Computed values

crystal	space group	case	functional	result	experiment
monoclinic WMoNb4C2N4	Cm	-	r2SCAN+SOC	volume 10.8 Å³ per atom	-
zinc-blende SiGe	F-43m	+1.5% biaxial strain in the (111) plane, other dimensions held	mTASK	calculated band gap 1.34 eV	Si0.5Ge0.5 (alloy, amorphous): optical gap 1.45 eV (film, hydrogenated a-Si,Ge:H, about 50 at.% Ge, glow discharge, Tauc plot)
orthorhombic Ru3WTa	Cmcm	-	MS-PBEl	volume 15.2 Å³ per atom	-
tetragonal BeCs2O2	I4/mmm	-	LDA	energy of formation -1.91 eV per atom	-